Crystal  Symmetry  Functional  Result
Ca4ZnO5  R-3m  r2SCAN, harmonic  lowest Γ-point optical phonon frequency (r2SCAN, negative if imaginary) 64 1/cm; highest optical phonon frequency at the Gamma point calculated with r2SCAN without LO/TO splitting 565 1/cm; softest cell-doubling zone-boundary phonon in r2SCAN (imaginary frequencies given as negative) 46 1/cm; most negative vibrational frequency with the r2SCAN meta-GGA (0 if all frequencies are real) 0 1/cm; r²SCAN maximum phonon frequency ω_max 581 1/cm; average phonon frequency ⟨ω⟩ calculated with r2SCAN 290 1/cm
ScYSi2O7  #13  r2SCAN, harmonic  lowest Γ-point optical phonon frequency (r2SCAN, negative if imaginary) 101 1/cm; highest optical phonon frequency at the Gamma point calculated with r2SCAN without LO/TO splitting 1126 1/cm; softest cell-doubling zone-boundary phonon in r2SCAN (imaginary frequencies given as negative) 61 1/cm; most negative vibrational frequency with the r2SCAN meta-GGA (0 if all frequencies are real) 0 1/cm; r²SCAN maximum phonon frequency ω_max 1184 1/cm; average phonon frequency ⟨ω⟩ calculated with r2SCAN 463 1/cm
PtTi3N  #167  r2SCAN, harmonic  lowest Γ-point optical phonon frequency (r2SCAN, negative if imaginary) -30 1/cm; highest optical phonon frequency at the Gamma point calculated with r2SCAN without LO/TO splitting 626 1/cm; softest cell-doubling zone-boundary phonon in r2SCAN (imaginary frequencies given as negative) 66 1/cm; most negative vibrational frequency with the r2SCAN meta-GGA (0 if all frequencies are real) -30 1/cm; r²SCAN maximum phonon frequency ω_max 626 1/cm
Sb2Te2S  #166  r2SCAN+rVV10, harmonic  lowest Γ-point optical phonon frequency (r2SCAN, negative if imaginary) 42 1/cm; highest optical phonon frequency at the Gamma point calculated with r2SCAN without LO/TO splitting 208 1/cm; softest cell-doubling zone-boundary phonon in r2SCAN (imaginary frequencies given as negative) 16 1/cm; most negative vibrational frequency with the r2SCAN meta-GGA (0 if all frequencies are real) 0 1/cm; r²SCAN maximum phonon frequency ω_max 235 1/cm; average phonon frequency ⟨ω⟩ calculated with r2SCAN 106 1/cm
SbSiTe3  #148  r2SCAN+rVV10, harmonic  lowest Γ-point optical phonon frequency (r2SCAN, negative if imaginary) 40 1/cm; highest optical phonon frequency at the Gamma point calculated with r2SCAN without LO/TO splitting 498 1/cm; softest cell-doubling zone-boundary phonon in r2SCAN (imaginary frequencies given as negative) 19 1/cm; most negative vibrational frequency with the r2SCAN meta-GGA (0 if all frequencies are real) 0 1/cm; r²SCAN maximum phonon frequency ω_max 499 1/cm; average phonon frequency ⟨ω⟩ calculated with r2SCAN 139 1/cm
PbTi2C MAX phase  -  r2SCAN, harmonic  lowest Γ-point optical phonon frequency (r2SCAN, negative if imaginary) 44 1/cm; highest optical phonon frequency at the Gamma point calculated with r2SCAN without LO/TO splitting 603 1/cm; softest cell-doubling zone-boundary phonon in r2SCAN (imaginary frequencies given as negative) 32 1/cm; most negative vibrational frequency with the r2SCAN meta-GGA (0 if all frequencies are real) 0 1/cm; r²SCAN maximum phonon frequency ω_max 603 1/cm; average phonon frequency ⟨ω⟩ calculated with r2SCAN 286 1/cm
HfZrSb  I4/mmm  r2SCAN, harmonic  lowest Γ-point optical phonon frequency (r2SCAN, negative if imaginary) 78 1/cm; highest optical phonon frequency at the Gamma point calculated with r2SCAN without LO/TO splitting 208 1/cm; softest cell-doubling zone-boundary phonon in r2SCAN (imaginary frequencies given as negative) -18 1/cm; most negative vibrational frequency with the r2SCAN meta-GGA (0 if all frequencies are real) -18 1/cm; r²SCAN maximum phonon frequency ω_max 212 1/cm
In4Pb3O12  #2  r2SCAN+rVV10, harmonic  lowest Γ-point optical phonon frequency (r2SCAN, negative if imaginary) 59 1/cm; highest optical phonon frequency at the Gamma point calculated with r2SCAN without LO/TO splitting 642 1/cm; softest cell-doubling zone-boundary phonon in r2SCAN (imaginary frequencies given as negative) 33 1/cm; most negative vibrational frequency with the r2SCAN meta-GGA (0 if all frequencies are real) 0 1/cm; r²SCAN maximum phonon frequency ω_max 646 1/cm; average phonon frequency ⟨ω⟩ calculated with r2SCAN 316 1/cm